Relaxed structures from a DFT study of a Si vacancy near the interface of Si4O5N2 on Si(001)

They can include metastable forms and reference structures, such as a clean host or a free molecule. Learned potentials proposed many of the starting structures, and made any amorphous part.

A periodic cell (H12N44O108Si307), relaxed in HSE06:
471
Lattice="11.5491 11.5491 0 -11.5491 11.5491 0 -0.5436 -0.5228 28.8671" pbc="T T T"
O -0.635 7.288 0.162
O -0.637 18.831 0.161
O 3.292 11.332 0.347
O -11.164 11.362 0.337
O 0.385 11.363 0.334
O -8.254 11.325 0.353
Si -1.257 11.429 0.524
Si 10.293 11.421 0.53
Si -2.25 3.834 0.578
O 5.142 6.036 0.619
Si -6.613 11.252 0.639
Si 4.934 11.252 0.63
Si -2.249 15.384 0.576
O 5.138 17.584 0.617
Si 2.192 3.57 0.669
Si -6.983 7.545 0.682
Si 4.567 7.545 0.679
Si 2.193 15.115 0.662
Si -6.372 14.844 0.838
Si 5.177 14.841 0.83
Si -2.075 7.452 1.001
Si 2.268 7.593 1.045
Si -2.078 18.999 1
Si 2.266 19.143 1.047
Si -9.711 11.359 1.148
Si 1.837 11.363 1.144
Si -1.992 13.346 1.838
Si 9.559 13.342 1.838
O -6.005 8.079 1.869
O 5.547 8.082 1.862
Si 1.791 5.531 2.049
Si -2 9.582 1.972
Si 9.549 9.578 1.978
Si 1.789 17.078 2.044
Si -6.075 13.016 2.147
Si 5.474 13.013 2.14
Si -6.089 16.794 2.058
Si 5.457 16.789 2.054
Si -2.173 5.521 2.229
Si -2.174 17.07 2.23
Si 1.836 1.838 2.253
Si -6.025 9.67 2.306
Si 5.525 9.673 2.302
Si 1.832 13.391 2.252
Si 1.81 9.433 2.399
Si 1.806 20.98 2.405
Si -3.977 13.284 3.278
Si 7.571 13.275 3.272
Si -0.198 1.868 3.434
Si -4.163 5.608 3.422
Si -0.156 5.566 3.443
Si -3.939 9.661 3.398
Si 7.608 9.658 3.402
Si -0.204 13.428 3.436
Si -0.158 17.118 3.443
Si -4.163 17.163 3.427
Si 3.642 5.571 3.529
Si -0.219 9.468 3.529
Si 3.64 17.117 3.524
Si -0.223 21.012 3.538
Si 3.692 13.282 3.644
Si -7.856 13.285 3.651
Si -7.87 9.578 3.758
Si 3.681 9.577 3.756
Si -4.061 7.617 4.707
Si 7.486 7.619 4.719
Si 7.483 15.203 4.74
Si -0.201 7.51 4.822
Si -3.979 11.494 4.826
Si -0.197 11.463 4.797
Si 7.57 11.491 4.83
Si 11.348 11.457 4.805
Si -4.067 15.215 4.751
Si -0.211 19.055 4.833
Si -0.181 3.714 4.88
Si 3.691 3.698 4.938
Si 3.69 7.526 4.891
Si 3.686 15.244 4.93
Si -0.196 15.275 4.888
Si 3.685 19.073 4.887
Si -7.919 11.46 5.069
Si 3.631 11.46 5.066
Si -2.153 7.545 6.135
Si -2.154 3.701 6.169
Si 1.726 7.549 6.198
Si -5.918 7.569 6.189
Si 5.63 7.57 6.202
Si -5.902 11.441 6.232
Si 5.646 11.436 6.233
Si -2.088 11.464 6.199
Si 9.457 11.45 6.212
Si -5.915 15.242 6.239
Si 1.731 15.248 6.249
Si 5.633 15.233 6.223
Si -2.167 15.286 6.194
Si -2.162 19.095 6.159
Si 1.721 19.096 6.197
Si 1.739 3.701 6.257
Si -9.895 11.449 6.268
Si 1.656 11.45 6.265
Si -2.147 5.638 7.528
Si -2.12 9.495 7.507
Si 1.7 9.49 7.544
Si 9.418 9.487 7.537
Si 1.693 21.037 7.545
Si 1.71 1.795 7.627
Si -5.916 5.64 7.554
Si 5.633 5.649 7.58
Si 1.741 5.651 7.598
Si -5.943 9.495 7.557
Si 5.602 9.496 7.569
Si -5.937 13.331 7.605
Si 1.708 13.346 7.622
Si 5.613 13.329 7.6
Si 9.433 13.348 7.589
Si -2.121 13.366 7.577
Si -2.177 17.218 7.594
Si 1.723 17.195 7.589
Si -0.218 5.632 8.911
Si -4.024 5.651 8.938
Si 3.693 5.666 8.947
Si -7.913 9.513 8.873
Si -4.022 9.511 8.911
Si -0.208 9.498 8.897
Si 3.635 9.515 8.886
Si 7.507 9.505 8.946
Si -7.882 13.321 8.932
Si 3.668 13.32 8.923
Si -0.218 17.202 8.94
Si 3.681 17.202 8.915
Si -0.208 21.047 8.913
Si -0.201 1.789 8.969
Si -4.031 13.337 8.958
Si 7.513 13.317 8.963
Si -0.21 13.355 8.953
Si -4.071 17.248 9.028
Si -0.219 7.586 10.243
Si -0.19 -0.152 10.32
Si -4.025 3.709 10.262
Si -0.18 3.71 10.296
Si 3.676 3.699 10.271
Si -7.913 7.615 10.253
Si -4.038 7.6 10.274
Si 3.64 7.635 10.296
Si -7.901 11.397 10.288
Si -4.037 11.41 10.325
Si -0.204 11.409 10.29
Si 3.653 11.405 10.291
Si 3.677 15.248 10.255
Si -4.047 15.262 10.296
Si -0.188 15.263 10.3
Si -0.209 19.155 10.286
Si 7.421 7.668 10.407
Si 7.498 11.398 10.352
Si -2.117 3.657 11.612
Si 1.765 3.671 11.642
Si 1.693 7.545 11.618
Si -2.109 7.614 11.618
Si -5.986 7.695 11.598
Si -2.123 15.212 11.625
Si 1.766 15.218 11.63
Si -5.968 15.284 11.646
Si 5.604 15.296 11.6
Si -2.126 19.184 11.649
Si -9.797 11.387 11.688
Si -5.995 11.419 11.665
Si -2.103 11.404 11.682
Si 1.737 11.405 11.652
Si 5.536 11.446 11.706
Si 9.441 11.404 11.693
Si 1.723 19.121 11.655
Si 5.439 7.836 11.816
Si -2.074 5.625 12.832
Si -6.017 5.734 12.83
Si -2.086 17.183 12.848
Si 5.505 5.758 12.873
Si 1.743 5.601 12.967
Si 1.693 9.462 12.96
Si -5.99 13.341 13.02
Si 1.76 13.309 13.045
Si 5.587 13.392 12.982
Si 1.748 17.145 12.955
Si -2.103 1.775 13.051
Si 1.748 1.762 13.059
Si -9.769 9.47 13.081
Si -5.949 9.547 13.106
Si -2.118 9.495 13.064
Si 9.405 9.513 13.094
Si -2.099 13.319 13.054
Si 5.398 9.829 13.445
Si -4.041 5.791 14.021
Si -4.053 17.352 14.045
Si -0.225 5.435 14.242
Si -0.219 16.993 14.239
Si 3.673 5.691 14.328
Si 3.695 17.211 14.29
Si -0.182 1.704 14.432
Si -0.162 9.409 14.382
Si -4.064 13.284 14.371
Si -0.165 13.255 14.427
Si 3.714 13.33 14.39
Si 7.49 13.29 14.373
Si -7.876 13.362 14.44
Si -0.176 20.974 14.405
Si -7.849 9.457 14.523
Si -4.006 9.626 14.507
Si 7.523 9.674 14.57
Si -4.221 3.878 15.265
Si -4.222 15.422 15.27
Si -0.121 7.354 15.52
Si 4.006 11.229 15.476
Si -0.125 18.912 15.524
Si -4.017 7.545 15.581
Si 7.519 7.566 15.602
Si 3.59 3.808 15.743
Si 3.621 15.328 15.712
Si -0.277 3.604 15.819
Si -11.711 11.316 15.812
Si -0.121 11.302 15.781
Si -7.8 11.445 15.812
Si -0.268 15.161 15.813
Si -7.805 7.458 15.855
Si 3.729 7.391 15.976
Si -3.909 11.535 16.038
Si 7.69 11.566 16.076
Si -2.487 3.86 16.728
Si -2.484 15.413 16.733
Si -2.059 7.069 16.765
Si 1.954 11.486 16.832
H 2.155 12.982 16.814
Si -5.933 15.976 16.786
Si 5.617 15.985 16.776
Si -2.063 18.629 16.768
Si -5.761 6.787 16.939
Si 1.667 6.832 16.941
Si 1.698 18.416 16.904
Si 5.8 6.776 16.974
Si -9.78 11.734 17.023
H -9.806 13.233 17.018
Si 1.712 15.905 17.015
Si 1.679 4.341 17.066
Si -5.953 11.501 17.307
Si 5.631 11.475 17.25
N -2.25 5.418 17.411
Si -1.833 11.487 17.439
N -2.256 16.976 17.408
Si 9.717 11.516 17.482
O -3.255 2.74 17.731
O -3.252 14.304 17.747
O 1.353 7.789 18.239
O -6.18 10.106 18.2
O 5.377 10.095 18.161
O 1.405 19.363 18.221
O -5.517 15.476 18.327
O 6.033 15.472 18.314
N -1.78 7.622 18.4
O -2.058 10.215 18.421
N -5.891 12.881 18.424
N 5.638 12.868 18.368
N -1.771 19.179 18.402
O -1.286 1.118 18.545
O 1.972 3.684 18.549
O 6.309 6.939 18.524
O -5.248 6.964 18.493
O 9.496 10.231 18.451
O -1.319 12.652 18.5
O 2.003 15.234 18.491
Si -4.642 14.134 18.588
Si 6.894 14.117 18.558
Si -1.842 6.002 18.945
Si -1.838 17.556 18.941
Si 1.88 11.44 19.245
Si -2.147 8.932 19.402
Si -9.688 11.486 19.361
Si -2.143 20.483 19.411
O -0.414 5.444 19.469
O 3.43 8.644 19.518
Si -7.108 9.933 19.545
Si 4.446 9.916 19.503
O -0.41 16.991 19.451
O -8.115 8.658 19.557
N -7.974 11.438 19.613
N 3.579 11.416 19.567
Si 1.824 8.346 19.67
Si 4.545 12.841 19.746
Si 1.83 19.901 19.677
Si -6.996 12.861 19.791
N 1.072 12.99 19.811
Si -4.397 7.064 19.873
Si -4.383 18.604 19.895
Si -0.663 1.306 20.049
N 1.062 1.471 19.961
Si 1.931 3.026 20.034
N -3.732 8.665 20.002
N 7.821 8.659 20.005
N -10.341 9.971 20.045
N 1.209 9.969 20.002
Si -0.651 12.844 19.981
Si 1.936 14.554 19.961
N -3.055 5.926 20.124
O 7.407 13.822 20.054
O -4.124 13.852 20.085
N -3.041 17.472 20.128
N 3.485 14.04 20.526
N -8.056 14.06 20.572
O 1.377 7.09 20.686
O -1.15 9.024 20.73
O 1.382 18.624 20.665
O -1.152 20.562 20.746
Si 0.453 5.698 20.821
O -6.122 9.699 20.801
O 5.424 9.684 20.767
O -3.979 11.236 20.807
O 7.568 11.226 20.82
Si 0.463 17.228 20.801
O -1.389 2.472 20.915
H -5.396 6.847 20.922
H 6.171 6.842 20.949
O -0.899 11.529 20.872
O 10.629 11.52 20.908
O -1.346 14.014 20.876
O 1.328 15.804 20.915
O 1.33 4.287 20.969
Si -4.521 9.734 21.063
Si 7.021 9.725 21.058
Si -0.063 10.182 21.144
Si -4.479 12.728 21.218
Si 7.049 12.718 21.204
Si -0.077 21.724 21.174
N -6.159 12.713 21.335
N 5.37 12.689 21.296
Si -2.53 5.646 21.731
Si -2.51 17.185 21.73
N -0.795 5.877 22.032
Si 3.882 13.133 22.031
N -0.774 17.415 22.027
H -8.611 12.045 22.088
H 2.905 12.042 22.05
Si -7.648 13.149 22.073
O -2.906 4.151 22.21
Si -2.251 14.197 22.237
O -2.871 15.682 22.194
Si -2.299 2.662 22.266
O -3.517 13.193 22.427
O 7.976 13.212 22.429
O -3.461 6.681 22.562
O 7.302 9.238 22.589
O -4.23 9.255 22.594
O 0.574 10.359 22.638
O -3.446 18.215 22.563
O -10.986 10.355 22.665
Si -4.327 7.809 23.318
Si 7.224 7.791 23.312
O -5.915 7.433 23.376
O 5.638 7.407 23.373
O -1.408 2.429 23.583
O -7.584 13.585 23.643
O 3.963 13.568 23.604
O -1.353 13.974 23.553
H 1.269 4.755 23.726
Si -0.596 6.165 23.723
H 1.248 16.266 23.748
Si -0.583 17.712 23.719
O -0.761 7.746 24.084
Si 1.02 10.876 24.137
O -0.746 19.292 24.083
Si -10.538 10.884 24.158
N 0.847 5.458 24.316
O 3.233 8.072 24.342
N 0.859 17.006 24.315
H -4.473 4.376 24.354
O -8.319 8.084 24.352
O -9.04 11.496 24.37
O 2.518 11.486 24.351
H -4.468 15.911 24.356
O -1.904 17.087 24.447
O -1.912 5.539 24.453
O 0.042 0.539 24.61
O 0.053 12.076 24.606
Si -6.838 7.513 24.702
Si 4.712 7.499 24.697
N -3.726 7.751 24.922
Si -7.962 12.59 24.916
Si 3.593 12.588 24.89
Si -1.05 13.199 24.935
N -3.725 19.292 24.917
Si -1.067 1.653 24.952
N 0.886 9.473 25.107
N 0.883 21.03 25.128
N -4.437 4.954 25.18
N -4.433 16.495 25.178
Si -3.168 6.094 25.317
Si -3.163 17.635 25.313
O -6.936 6.03 25.386
O 4.613 6.019 25.385
Si -0.637 8.753 25.354
O -6.64 11.811 25.431
O 4.914 11.811 25.416
Si -0.637 20.298 25.357
Si 2.199 8.486 25.541
O -1.759 9.904 25.473
O 9.786 9.898 25.471
Si -9.353 8.492 25.553
O -2.328 12.458 25.6
O 9.216 12.453 25.628
N -6.175 8.621 25.839
N 5.374 8.612 25.831
O -0.539 2.762 25.991
Si 1.341 5.541 25.967
Si -4.494 8.835 26.042
Si 7.054 8.827 26.036
N 7.268 10.549 26.04
N -4.279 10.557 26.044
O -0.534 14.308 25.98
Si 1.344 17.09 25.969
O -8.504 13.509 26.131
O 3.054 13.515 26.102
Si -5.808 5.148 26.181
O 1.81 7.065 26.218
Si -5.805 16.689 26.179
O 1.806 18.616 26.22
Si -2.648 11.017 26.264
Si 8.898 11.004 26.273
O 2.472 4.465 26.393
O 2.475 16.015 26.393
O -0.644 7.907 26.726
O -8.595 9.363 26.67
O 2.954 9.361 26.656
Si -5.628 11.466 26.668
Si 5.919 11.463 26.658
O -0.649 19.45 26.726
N -6.451 15.225 26.81
N 5.1 15.228 26.806
N -2.674 6.17 26.939
N -2.673 17.711 26.936
N -0.003 5.245 27.007
Si -8.146 14.841 27.019
Si 3.406 14.837 27.008
N -0.002 16.789 27.007
Si -7.1 9.098 27.192
Si 4.447 9.094 27.183
O -5.083 12.846 27.318
O 6.462 12.844 27.309
Si -0.405 15.149 27.348
Si -0.405 3.607 27.354
O -5.245 6.03 27.433
Si -1.086 6.51 27.426
O -5.244 17.575 27.429
Si -1.086 18.052 27.426
O 7.455 8.376 27.549
O -4.095 8.383 27.555
Si -3.914 6.801 27.947
N -6.462 10.539 27.897
N 5.082 10.537 27.886
O -2.329 11.032 27.858
O 9.214 11.007 27.866
Si -5.483 14.3 27.947
Si 6.067 14.298 27.94
Si -3.913 18.345 27.942
O 0.705 2.843 28.231
O 4.368 7.897 28.246
O 0.703 14.384 28.225
O -1.68 3.585 28.312
O -7.177 7.899 28.253
O -1.683 15.125 28.303
O -4.129 3.421 28.51
O -4.133 14.977 28.514
H 1.208 7.3 28.554
H 1.207 18.854 28.556
N -8.369 14.547 28.735
N 3.179 14.538 28.724

A periodic cell (H12N44O108Si307, charge -1, net moment 1 μB), relaxed in HSE06:
471
Lattice="11.5491 11.5491 0 -11.5491 11.5491 0 -0.5436 -0.5228 28.8671" pbc="T T T"
O -0.637 7.287 0.156
O -0.637 18.83 0.161
O -8.256 11.318 0.349
O 3.292 11.325 0.346
O -11.165 11.356 0.334
O 0.385 11.357 0.33
Si -1.257 11.424 0.52
Si 10.292 11.418 0.528
Si -2.251 3.83 0.575
O 5.142 6.031 0.618
Si -6.614 11.247 0.637
Si 4.934 11.249 0.634
Si -2.25 15.381 0.575
O 5.14 17.581 0.616
Si 2.193 3.566 0.671
Si -6.984 7.541 0.68
Si 4.567 7.54 0.68
Si 2.189 15.114 0.662
Si -6.372 14.84 0.836
Si 5.175 14.84 0.834
Si -2.076 7.448 0.998
Si 2.268 7.585 1.049
Si -2.078 18.996 1.001
Si 2.266 19.139 1.047
Si -9.712 11.353 1.146
Si 1.836 11.356 1.143
Si -1.992 13.34 1.834
Si 9.557 13.338 1.836
O -6.003 8.076 1.863
O 5.55 8.078 1.86
Si -2.002 9.578 1.971
Si 9.547 9.575 1.979
Si 1.786 17.075 2.046
Si 1.79 5.523 2.054
Si -6.075 13.01 2.143
Si 5.473 13.01 2.142
Si -6.09 16.788 2.059
Si 5.458 16.788 2.055
Si -2.172 5.517 2.227
Si 1.831 13.386 2.249
Si -2.177 17.066 2.229
Si -6.025 9.666 2.306
Si 5.525 9.668 2.305
Si -9.714 13.381 2.252
Si 1.809 9.428 2.399
Si 1.805 20.976 2.406
Si -3.977 13.275 3.274
Si 7.571 13.27 3.274
Si -0.202 1.859 3.433
Si -4.161 5.603 3.422
Si -0.159 5.554 3.447
Si -3.94 9.654 3.399
Si 7.608 9.652 3.405
Si -0.204 13.42 3.433
Si -0.162 17.115 3.443
Si -4.164 17.155 3.428
Si 3.642 5.561 3.531
Si -0.221 9.46 3.528
Si 3.639 17.113 3.525
Si -0.224 21.006 3.539
Si -7.857 13.275 3.648
Si 3.69 13.279 3.645
Si -7.87 9.57 3.759
Si 3.68 9.57 3.756
Si -4.061 7.61 4.71
Si 7.486 7.611 4.721
Si -4.064 15.202 4.748
Si 7.485 15.199 4.742
Si -0.204 7.5 4.822
Si 11.344 11.449 4.808
Si -3.978 11.487 4.826
Si -0.198 11.455 4.795
Si 7.569 11.485 4.831
Si -0.214 19.05 4.836
Si -0.19 3.698 4.883
Si 3.689 7.517 4.89
Si -7.859 15.234 4.936
Si 3.686 15.24 4.932
Si -0.195 15.268 4.882
Si 3.684 19.066 4.891
Si -7.92 11.451 5.07
Si 3.63 11.454 5.065
Si -2.154 7.534 6.14
Si -2.16 3.686 6.184
Si 1.724 7.538 6.195
Si -5.918 7.56 6.193
Si 5.63 7.56 6.201
Si -5.901 11.43 6.233
Si 5.646 11.429 6.234
Si 9.454 11.441 6.218
Si -2.086 11.454 6.2
Si -5.912 15.224 6.232
Si 1.727 15.247 6.246
Si 5.636 15.23 6.225
Si -2.162 15.271 6.192
Si -2.164 19.087 6.164
Si 1.719 19.089 6.201
Si 1.733 3.682 6.252
Si -9.896 11.438 6.269
Si 1.654 11.443 6.263
Si -2.143 5.628 7.538
Si -2.117 9.485 7.509
Si 1.7 9.481 7.54
Si 9.409 9.48 7.545
Si 1.704 1.781 7.631
Si -5.913 5.635 7.563
Si 1.737 5.631 7.585
Si -5.942 9.486 7.561
Si 5.599 9.487 7.567
Si -5.934 13.318 7.609
Si 1.704 13.344 7.613
Si 5.616 13.325 7.598
Si 9.417 13.33 7.61
Si -2.114 13.354 7.581
Si -5.909 17.178 7.566
Si -2.171 17.201 7.589
Si 1.723 17.189 7.595
Si 1.689 21.029 7.55
Si -0.21 5.628 8.918
Si 3.693 5.638 8.917
Si -7.914 9.503 8.876
Si -4.018 9.498 8.914
Si -0.206 9.491 8.897
Si 3.634 9.505 8.882
Si -7.884 13.306 8.932
Si 3.666 13.327 8.905
Si -0.218 17.193 8.947
Si 3.682 17.196 8.923
Si -0.215 21.038 8.918
Si -0.208 1.776 8.977
Si -4.021 5.639 8.95
Si 7.498 9.49 8.955
Si -4.025 13.321 8.961
Si -0.202 13.341 8.96
Si 7.492 13.286 8.993
Si -4.064 17.228 9.014
Si -0.194 7.583 10.25
Si -0.213 -0.165 10.332
Si -4.03 3.692 10.274
Si -0.18 3.701 10.299
Si 3.678 3.686 10.264
Si -7.91 7.61 10.262
Si -4.023 7.592 10.285
Si 3.646 7.593 10.255
Si -7.905 11.384 10.293
Si -4.028 11.395 10.331
Si -0.184 11.397 10.3
Si 3.634 11.419 10.262
Si -4.042 15.248 10.293
Si 3.678 15.24 10.259
Si -0.182 15.252 10.306
Si -0.219 19.148 10.294
Si 7.41 7.635 10.392
Si 7.442 11.362 10.398
Si -2.115 3.648 11.618
Si 1.769 3.672 11.641
Si -2.083 7.614 11.622
Si 1.724 7.578 11.613
Si -5.976 7.682 11.604
Si -2.12 15.204 11.627
Si 1.771 15.202 11.641
Si -5.966 15.27 11.641
Si 5.599 15.269 11.615
Si -2.146 19.181 11.649
Si -9.809 11.379 11.688
Si -5.99 11.405 11.664
Si -2.084 11.392 11.682
Si 1.756 11.359 11.659
Si 9.409 11.383 11.705
Si 1.719 19.117 11.658
Si 5.428 7.828 11.776
Si 5.448 11.389 11.75
Si -2.061 5.621 12.834
Si -6.013 5.719 12.836
Si 5.506 5.755 12.84
Si -2.091 17.179 12.848
Si 1.754 5.616 12.947
Si 2.135 9.444 12.999
Si -5.985 13.329 13.013
Si 1.778 13.283 13.049
Si 5.562 13.36 13
Si 1.749 17.139 12.957
Si -2.116 1.763 13.056
Si 1.745 1.759 13.054
Si -9.787 9.467 13.085
Si -5.909 9.538 13.107
Si -1.981 9.492 13.074
Si 9.306 9.5 13.116
Si -2.086 13.309 13.054
Si 4.965 9.762 13.466
Si -4.03 5.783 14.022
Si -4.064 17.349 14.037
Si -0.204 5.444 14.24
Si -0.222 16.994 14.238
Si 3.685 5.694 14.312
Si 0.076 9.417 14.322
Si 3.695 17.223 14.294
Si -0.186 1.703 14.429
Si -0.15 13.247 14.43
Si -4.057 13.279 14.365
Si 3.709 13.344 14.438
Si 7.475 13.278 14.379
Si -7.874 13.361 14.431
Si -0.226 20.974 14.393
Si -7.836 9.461 14.514
Si -3.925 9.624 14.491
Si 7.311 9.666 14.519
Si -4.22 3.871 15.27
Si -4.22 15.417 15.263
Si -0.079 7.38 15.5
Si -0.137 18.917 15.52
Si -3.995 7.549 15.57
Si 7.497 7.577 15.584
Si 3.99 11.274 15.566
Si 3.595 3.811 15.729
Si 3.616 15.354 15.725
Si -0.27 3.609 15.813
Si -11.725 11.313 15.806
Si -0.078 11.285 15.773
Si -7.797 11.447 15.804
Si -0.262 15.162 15.814
Si -7.804 7.472 15.853
Si 3.751 7.392 15.968
Si -3.889 11.531 16.031
Si 7.64 11.542 16.066
Si -2.479 3.87 16.729
Si -2.029 7.09 16.747
Si -2.482 15.417 16.727
Si -5.931 15.97 16.78
Si 5.623 16.002 16.78
Si -2.082 18.637 16.755
Si -5.75 6.804 16.925
Si 1.686 6.837 16.936
Si 1.954 11.583 16.871
H 2.063 13.087 16.894
Si 1.692 18.43 16.9
Si 5.807 6.764 16.972
Si -9.785 11.728 17.009
H -9.812 13.228 17.006
Si 1.71 15.925 17.027
Si 1.69 4.346 17.056
Si -5.944 11.497 17.295
Si 5.606 11.533 17.281
N -2.224 5.436 17.392
Si -1.808 11.486 17.423
N -2.268 16.983 17.403
Si 9.694 11.52 17.468
O -3.244 14.307 17.748
O -3.243 2.775 17.762
O 1.377 7.796 18.238
O -6.179 10.104 18.192
O 5.39 10.14 18.199
O 1.397 19.381 18.216
O -5.519 15.469 18.324
O 6.048 15.512 18.326
N -1.764 7.638 18.39
O -2.055 10.229 18.423
N -5.882 12.874 18.419
N 5.65 12.912 18.416
N -1.79 19.188 18.393
O -1.294 1.119 18.536
O 1.983 3.684 18.54
O 6.31 6.94 18.525
O -5.238 6.984 18.481
O 9.49 10.241 18.451
O -1.291 12.653 18.487
O 1.997 15.266 18.512
Si -4.637 14.133 18.582
Si 6.903 14.156 18.587
Si -1.828 6.017 18.929
Si -1.847 17.566 18.933
Si -9.689 11.491 19.348
Si 1.885 11.473 19.259
Si -2.137 8.943 19.395
Si -2.153 20.493 19.405
O -0.403 5.458 19.462
O 3.438 8.671 19.532
Si -7.107 9.936 19.536
Si 4.451 9.948 19.525
O -0.419 17.007 19.451
O -8.116 8.662 19.555
N -7.974 11.44 19.605
N 3.582 11.448 19.601
Si 1.835 8.365 19.668
Si 1.827 19.912 19.671
Si -6.993 12.861 19.781
Si 4.549 12.874 19.774
N 1.073 13.018 19.843
Si -4.386 7.072 19.859
Si -4.388 18.617 19.895
Si -0.665 1.309 20.035
N 1.06 1.476 19.95
Si 1.933 3.03 20.024
N -3.722 8.672 19.998
N 7.814 8.674 20.011
N -10.341 9.981 20.041
N 1.214 9.987 20.003
Si -0.648 12.857 19.979
Si 1.934 14.578 19.979
N -3.043 5.936 20.109
O -4.125 13.853 20.082
O 7.414 13.862 20.088
N -3.045 17.485 20.129
N -8.055 14.06 20.565
N 3.484 14.072 20.553
O 1.384 7.104 20.685
O -1.145 9.035 20.729
O 1.375 18.64 20.663
O -1.156 20.568 20.738
Si 0.463 5.71 20.813
O -6.118 9.701 20.791
O 5.42 9.702 20.797
O -3.975 11.239 20.813
O 7.561 11.247 20.829
Si 0.456 17.246 20.8
O -1.382 2.476 20.911
H -5.384 6.85 20.909
O -0.898 11.541 20.872
O 10.629 11.527 20.903
O -1.361 14.023 20.868
O 1.322 15.828 20.932
O 1.338 4.296 20.96
H 6.169 6.854 20.952
Si -4.517 9.736 21.056
Si 7.019 9.742 21.066
Si -0.06 10.195 21.14
Si -4.481 12.731 21.215
Si 7.049 12.741 21.221
Si -0.08 21.729 21.165
N -6.161 12.711 21.329
N 5.371 12.72 21.329
Si -2.521 5.652 21.716
Si -2.514 17.194 21.727
N -0.787 5.883 22.025
N -0.78 17.427 22.027
H -8.614 12.045 22.081
H 2.9 12.069 22.07
Si -7.65 13.148 22.062
Si 3.878 13.159 22.053
O -2.895 4.159 22.203
Si -2.257 14.204 22.232
O -2.873 15.691 22.197
Si -2.29 2.668 22.261
O -3.527 13.203 22.428
O 7.989 13.219 22.445
O -3.455 6.682 22.553
O 7.311 9.249 22.596
O -4.235 9.253 22.589
O 0.57 10.368 22.64
O -3.448 18.22 22.569
O -10.991 10.354 22.66
Si -4.326 7.806 23.309
Si 7.225 7.8 23.313
O -5.914 7.426 23.371
O 5.638 7.417 23.374
O -1.357 13.971 23.547
O -1.396 2.441 23.58
O -7.585 13.582 23.635
O 3.956 13.586 23.629
H 1.28 4.768 23.716
Si -0.594 6.167 23.716
H 1.265 16.291 23.731
Si -0.587 17.715 23.718
O -0.76 7.748 24.078
Si 1.019 10.88 24.138
O -0.751 19.294 24.085
Si -10.54 10.883 24.151
H -4.476 4.379 24.345
N 0.848 5.459 24.312
O -8.319 8.08 24.347
O 3.232 8.073 24.344
N 0.856 17.008 24.313
O -9.043 11.495 24.366
O 2.518 11.488 24.357
H -4.468 15.917 24.353
O -1.909 5.541 24.45
O -1.904 17.088 24.451
O 0.039 0.536 24.604
O 0.055 12.081 24.613
Si -6.837 7.508 24.697
Si 4.713 7.503 24.698
Si -1.065 1.655 24.946
N -3.727 7.749 24.915
Si -7.963 12.589 24.909
Si 3.589 12.591 24.902
Si -1.055 13.201 24.931
N -3.726 19.295 24.92
N 0.886 9.475 25.107
N 0.883 21.029 25.124
N -4.436 4.951 25.175
N -4.433 16.498 25.177
Si -3.168 6.093 25.311
Si -0.637 8.753 25.348
Si -3.164 17.639 25.313
O -6.936 6.026 25.381
O 4.614 6.021 25.383
O -6.643 11.807 25.427
O 4.911 11.813 25.422
Si -0.638 20.3 25.357
Si -9.352 8.491 25.548
Si 2.197 8.487 25.542
O -1.761 9.903 25.467
O 9.787 9.901 25.471
O -2.332 12.457 25.597
O 9.215 12.456 25.621
N -6.176 8.617 25.835
N 5.372 8.614 25.834
O -0.532 2.755 25.991
Si 1.341 5.54 25.964
Si -4.494 8.832 26.036
Si 7.053 8.829 26.039
N -4.28 10.554 26.039
N 7.267 10.551 26.042
O -0.545 14.313 25.977
Si 1.343 17.09 25.966
O -8.502 13.51 26.125
O 3.048 13.509 26.12
Si -5.808 5.144 26.177
O 1.809 7.065 26.216
Si -5.805 16.691 26.178
O 1.807 18.616 26.218
Si -2.649 11.015 26.26
Si 8.897 11.008 26.27
O 2.472 4.465 26.392
O 2.473 16.015 26.391
O -0.646 7.905 26.719
O -8.594 9.362 26.664
O 2.952 9.361 26.659
Si -5.631 11.462 26.664
Si 5.917 11.463 26.662
O -0.649 19.454 26.728
N -6.451 15.226 26.808
N 5.098 15.227 26.806
N -2.675 6.168 26.933
N -2.674 17.713 26.936
N -0.005 5.243 27.003
Si -8.146 14.84 27.017
Si 3.403 14.838 27.014
N -0.003 16.791 27.005
Si -7.101 9.094 27.188
Si 4.445 9.093 27.186
O -5.088 12.844 27.312
O 6.461 12.843 27.313
Si -0.406 15.151 27.346
Si -0.405 3.605 27.352
O -5.245 6.028 27.428
Si -1.087 6.508 27.421
O -5.244 17.575 27.429
Si -1.087 18.054 27.426
O -4.095 8.379 27.549
O 7.453 8.377 27.551
Si -3.914 6.798 27.943
N -6.463 10.534 27.893
N 5.082 10.535 27.889
O -2.328 11.027 27.853
O 9.216 11.011 27.863
Si -5.484 14.298 27.944
Si 6.064 14.298 27.943
Si -3.913 18.345 27.944
O 0.703 2.845 28.233
O -7.181 7.893 28.247
O 4.364 7.893 28.246
O 0.706 14.384 28.218
O -1.686 3.58 28.302
O -1.679 15.127 28.307
O -4.133 3.422 28.511
O -4.129 14.971 28.506
H 1.211 7.287 28.556
H 1.208 18.849 28.556
N -8.37 14.543 28.732
N 3.178 14.543 28.729
